We ran LDA on L10 NiPt (remark: doubtful: it includes the strain energy of another functional's geometry) and found that its ΔE_mix vs. Fm-3m Ni and Fm-3m Pt is -74.26 meV/atom.